* Si in Fd-3m, interstitial Au at the 90° Shockley partial, Burgers vector 1/6⟨112⟩, line along ⟨110⟩, glide plane (111), core structure: glide set, with the double-period reconstruction, one defect per 15.4 Å of line: r2SCAN (remark: not checked against measurements) +1/0 charge-state transition energy in the bulk crystal, away from the dislocation, referenced to the bulk valence band edge 0.68 eV, 0/-1 charge-state transition energy in the bulk crystal, away from the dislocation, referenced to the bulk valence band edge 0.70 eV
* SiC in F-43m, N on Si's site at the C core of the 30° Shockley partial, Burgers vector 1/6⟨112⟩, line along ⟨110⟩, glide plane (111), core structure: glide set, with its core atoms paired along the line, one defect per 12.3 Å of line: r2SCAN (remark: not checked against measurements) +1/0 charge-state transition energy in the bulk crystal, away from the dislocation, referenced to the bulk valence band edge 1.35 eV